Crystal	System	Functional	Remark	Result
acid hydrolysis of the Si–O bond in the SiO₂ cluster model Si(OSiH₃)(OH)₂-OSiH₃ by aqueous H₃O⁺	6 extra explicit H2O, [etchant] = 1 M, associative pathway	r2SCAN-D4/SMD//B3LYP-D4	this method missed its lab check; the change with temperature is unreliable; probably too high, as the hydronium must stay beside the bond	per-bond log10 TST rate (rate in s⁻¹) for 1 M etchant at T = 80 °C -0.1; per-bond log10 TST rate (rate in s⁻¹) for 1 M etchant at T = 160 °C 0.3
Si-N bond-breaking reaction in wet etching of silicon nitride by aqueous HF plus H₃O⁺ (cluster model Si(NHSiH₃)(OH)₂-NHSiH₃)	associative route in 1 M pre-associated etchant with 3 extra explicit solvent waters	ωB97M-V/C-PCM//B3LYP-D4	this method missed its lab check; the change with temperature is unreliable; rough, as its top isn't a saddle; ωB97M-V's Si-N barriers are far below those from measured etch rates	log10 of the pseudo-first-order Eyring rate constant per bond in s⁻¹ at 80 °C and 1 mol/L preassociated etchant 7.8
the aqueous oxidation of the Si-Si bond of SiH(OSiH3)2-SiH3 (a cluster model of silicon's native oxide) by H2O2 with F⁻	3 further explicit waters, etchant at 1 mol/L, its parts already together, multistep oxidation	PBE0-D3(BJ)/SMD//B3LYP-D4	this method missed its lab check; the change with temperature is unreliable	log10 of the pseudo-first-order Eyring rate constant per bond in s⁻¹ at 80 °C and 1 mol/L preassociated etchant 1.8
wet-chemical scission of the aluminum silicate model compound Al(OH)₂(H₂O)–OSi(OH)₃ at its Al–O linkage by HF combined with H₃O⁺ in aqueous medium	with 3 extra waters treated explicitly, 1 mol L⁻¹ preassembled etchant, metal first coordinates the incoming group	PBE0-D3(BJ)/SMD//B3LYP-D4	this method missed its lab check; the change with temperature is unreliable; the metal has fewer neighbors than in many solids, so may react far more easily than its film; the metal may hold too few waters; ωB97M-V's barriers on metals are below measured ones; forms with a further bridge, which can be much lower, were left out	log10 of the pseudo-first-order Eyring rate constant per bond in s⁻¹ at 80 °C and 1 mol/L preassociated etchant 3.6
wet-etch step in which HF in water breaks the Al-P bond of the AlP cluster model Al(OH)₂(H₂O)-PH₂	3 additional explicit H₂O, etchant at 1 mol L⁻¹, path starting with binding of the new group at the metal center	PBE0-D3(BJ)/SMD//B3LYP-D4	this method missed its lab check; the change with temperature is unreliable; the metal has fewer neighbors than in many solids, so may react far more easily than its film; the metal may hold too few waters; ωB97M-V's barriers on metals are below measured ones	per-bond log10 TST rate (rate in s⁻¹) for 1 M etchant at T = 80 °C 6.6
wet-etch reaction in which HF in water breaks the Si-Si bond of silicon modeled as a Si(OH)₃-SiH₂SiH₃ cluster	3 extra explicit H2O, [etchant] = 1 M, associative pathway	PBE0-D3(BJ)/SMD//B3LYP-D4	this method missed its lab check; the change with temperature is unreliable	per-bond log10 TST rate (rate in s⁻¹) for 1 M etchant at T = 80 °C 1.6
the aqueous oxidation of the Si-H bond of Si(OH)3-H by H2SO5	3 further explicit waters, etchant at 1 mol/L, its parts already together, multistep oxidation	r2SCAN-D4/SMD//B3LYP-D4	this method missed its lab check; the change with temperature is unreliable	log10 of the pseudo-first-order Eyring rate constant per bond in s⁻¹ at 80 °C and 1 mol/L preassociated etchant 4.5; log10 of the pseudo-first-order Eyring rate constant per bond in s⁻¹ at 130 °C and 1 mol/L preassociated etchant 4.4
F⁻-assisted Ge–Si bond oxidation by H₂O₂ in water for the GeH(OH)₂-SiH₃ cluster model of SiGe	1 mol dm⁻³ preassociated etchant, 3 further water molecules treated explicitly, oxidation in more than one elementary step	PBE0-D3(BJ)/SMD//B3LYP-D4	this method missed its lab check; the change with temperature is unreliable; ωB97M-V's barriers for Ge and SiGe are far above those from measured etch rates	log10 of the pseudo-first-order Eyring rate constant per bond in s⁻¹ at 80 °C and 1 mol/L preassociated etchant 2.3
SiF₃-OSiH₃ + NH₄⁺/F⁻ (aqueous Si–O cleavage, SiO₂ cluster model)	associative route in 1 M pre-associated etchant with 3 extra explicit solvent waters	LC-ωPBE-D3(BJ)/SMD//B3LYP-D4	this method missed its lab check; the change with temperature is unreliable	log10 of the pseudo-first-order Eyring rate constant per bond in s⁻¹ at 80 °C and 1 mol/L preassociated etchant 7.6
the aqueous cleavage of the Si-Si bond of SiH(OH)2-SiH3 (a cluster model of silicon) by OH⁻ with N(CH3)4⁺	3 further explicit waters, etchant at 1 mol/L, its parts already together, associative path	ωB97M-V/C-PCM//B3LYP-D4	this method missed its lab check; the change with temperature is unreliable; rough, as its top isn't a saddle	log10 of the pseudo-first-order Eyring rate constant per bond in s⁻¹ at 80 °C and 1 mol/L preassociated etchant 5.4
wet-etch step in which H₃PO₄ in water breaks the Ge-O bond of the GeO₂ cluster model Ge(OH)₃-OGe(OH)₃	6 extra explicit H2O, [etchant] = 1 M, associative pathway	LC-ωPBE-D3(BJ)/SMD//B3LYP-D4	this method missed its lab check; the change with temperature is unreliable; B3LYP-D4 and ωB97M-V disagree, so the saddle may be misplaced	per-bond log10 TST rate (rate in s⁻¹) for 1 M etchant at T = 80 °C 4.6; per-bond log10 TST rate (rate in s⁻¹) for 1 M etchant at T = 160 °C 3.7
cleavage of the Si–C bond in Si(OH)₃-CH₃, a molecular model of low-k organosilicate glass, by the F⁻ ion in water	2 extra explicit H2O, [etchant] = 1 M, associative pathway	r2SCAN-D4/SMD//B3LYP-D4	this method missed its lab check; the change with temperature is unreliable	per-bond log10 TST rate (rate in s⁻¹) for 1 M etchant at T = 80 °C -8.0
the aqueous cleavage of the Si-C bond of SiF3-CH2NH2 (a cluster model of a low-k film, as made or after a plasma) by HF	3 further explicit waters, etchant at 1 mol/L, associative path	r2SCAN-D4/SMD//B3LYP-D4	this method missed its lab check; the change with temperature is unreliable	per-bond log10 TST rate (rate in s⁻¹) for 1 M etchant at T = 80 °C -3.1
the aqueous oxidation of the Ga-P bond of Ga(OH)2(H2O)-PH2 (a cluster model of GaP) by H2O2	no further explicit waters, etchant at 1 mol/L, multistep oxidation	LC-ωPBE-D3(BJ)/SMD//B3LYP-D4	this method missed its lab check; the change with temperature is unreliable; B3LYP-D4 and ωB97M-V disagree, so the saddle may be misplaced; the metal has fewer neighbors than in many solids, so may react far more easily than its film; the metal may hold too few waters; ωB97M-V's barriers on metals are below measured ones	per-bond log10 TST rate (rate in s⁻¹) for 1 M etchant at T = 80 °C -5.7
aqueous In(OH)₂(H₂O)-PH₂ + OH⁻ reaction (In–P cleavage, InP cluster model)	hydrolytic pathway, 1 M etchant, 6 added explicit waters	ωB97M-V/C-PCM//B3LYP-D4	this method missed its lab check; the change with temperature is unreliable; the metal has fewer neighbors than in many solids, so may react far more easily than its film; the metal may hold too few waters; ωB97M-V's barriers on metals are below measured ones	per-bond log10 TST rate (rate in s⁻¹) for 1 M etchant at T = 80 °C -1.5
Si-O bond breaking by H2O in the water-solvated Si(OSiH₃)F₂-OSiH₃ cluster model of SiO₂	associative path, 1 extra explicit water, pure water	r2SCAN-D4/SMD//B3LYP-D4	this method missed its lab check; the change with temperature is unreliable	log10 of the reaction rate per bond in 1/s from the Eyring equation for pure water at 80 °C 2.5; log10 of the reaction rate per bond in 1/s from the Eyring equation for pure water at 160 °C 2.7
the aqueous cleavage of the Si-Sb bond of SiH2(OH)-SbH2 (a cluster model of antimony-doped silicon) by acid hydrolysis with H3O⁺	3 further explicit waters, etchant at 1 mol/L, associative path	DLPNO-CCSD(T)/CBS//B3LYP-D4 plus ωB97M-V/SMD solvation	this method missed its lab check; the change with temperature is unreliable; probably too high, as the hydronium must stay beside the bond	per-bond log10 TST rate (rate in s⁻¹) for 1 M etchant at T = 80 °C -5.6; per-bond log10 TST rate (rate in s⁻¹) for 1 M etchant at T = 160 °C -4.0
aqueous cleavage of the Si-O bond of Si(OH)-O at a corner of the cube Si8O12, whose other corners bear H (a cluster model of SiO2) by F⁻	3 extra explicit H2O, [etchant] = 1 M, associative pathway	PBE0-D3(BJ)/SMD//B3LYP-D4	this method missed its lab check; the change with temperature is unreliable	per-bond log10 TST rate (rate in s⁻¹) for 1 M etchant at T = 80 °C 1.0
wet-etch step in which HF in water breaks the Si-O bond of the SiO₂ cluster model SiF₃-OSi(OH)₃	2 extra explicit H2O, [etchant] = 1 M, associative pathway	ωB97M-V/C-PCM//B3LYP-D4	this method missed its lab check; the change with temperature is unreliable	per-bond log10 TST rate (rate in s⁻¹) for 1 M etchant at T = 80 °C 3.0
Si–O scission in Si(OH)₃-OH(aq) by F⁻(aq)	2 extra explicit H2O, [etchant] = 1 M, associative pathway	LC-ωPBE-D3(BJ)/SMD//B3LYP-D4	this method missed its lab check; the change with temperature is unreliable	per-bond log10 TST rate (rate in s⁻¹) for 1 M etchant at T = 80 °C 0.7
aqueous cleavage of the Si-Si bond of SiH-Si at a corner of a ten-atom cage cut from silicon and capped with H, as on a (111) face (a cluster model of silicon) by water (helped by H3PO4)	3 extra explicit H2O, [etchant] = 1 M, associative pathway	LC-ωPBE-D3(BJ)/SMD//B3LYP-D4	this method missed its lab check; the change with temperature is unreliable	per-bond log10 TST rate (rate in s⁻¹) for 1 M etchant at T = 80 °C -14.2; per-bond log10 TST rate (rate in s⁻¹) for 1 M etchant at T = 160 °C -10.9
wet-etch step in which HF in water breaks the W-O bond of the WO₃ cluster model WO₂(OH)-OWO₂OH	2 additional explicit H₂O, etchant at 1 mol L⁻¹, path starting with binding of the new group at the metal center	PBE0-D3(BJ)/SMD//B3LYP-D4	this method missed its lab check; the change with temperature is unreliable; a lower path may exist; rough, as its top isn't a saddle; the metal has fewer neighbors than in many solids, so may react far more easily than its film; the metal may hold too few waters; ωB97M-V's barriers on metals are below measured ones; forms with a further bridge, which can be much lower, were left out	per-bond log10 TST rate (rate in s⁻¹) for 1 M etchant at T = 80 °C 5.5
the aqueous cleavage of the Si-O bond of Si(CH2CH2CF3)(CH3)2-OSiH3 (a cluster model of a silylated oxide or low-k film) by F⁻	3 further explicit waters, etchant at 1 mol/L, associative path	PBE0-D3(BJ)/SMD//B3LYP-D4	this method missed its lab check; the change with temperature is unreliable	per-bond log10 TST rate (rate in s⁻¹) for 1 M etchant at T = 80 °C -3.1
aqueous AlCl₂(H₂O)-NH₂ + OH⁻ reaction (Al–N cleavage, AlN cluster model)	hydrolytic pathway, 1 M etchant, 3 added explicit waters	PBE0-D3(BJ)/SMD//B3LYP-D4	this method missed its lab check; the change with temperature is unreliable; the metal has fewer neighbors than in many solids, so may react far more easily than its film; the metal may hold too few waters; ωB97M-V's barriers on metals are below measured ones	per-bond log10 TST rate (rate in s⁻¹) for 1 M etchant at T = 80 °C 8.5